crystal	space group	theory	result
Li₅CuO₄	P1̄	PBEsol	hole effective mass (harmonic mean over directions) 2.353 m₀; polycrystalline shear modulus in the Voigt-Reuss-Hill approximation 42.85 GPa; isotropic Young's modulus in the Voigt–Reuss–Hill (VRH) scheme 108.9 GPa; Poisson's ratio (Voigt–Reuss–Hill average) 0.271; longitudinal wave velocity of the polycrystalline aggregate 6.673 km/s
MnAlSi	P4/nmm	v2-sregTM	magnetic moment 0.57 Bohr magnetons per atom